Computed values

## ordered TlCl0.5I0.5 (P4/mmm)
MACE-MPA-0 (machine-learned potential) results
lowest zone-center optical phonon frequency (negative if imaginary): -39.23 cm^-1

## cadmium chloride, two-dimensional crystal
DFT-HSE06 results
valence band maximum below the vacuum level: 9.00 eV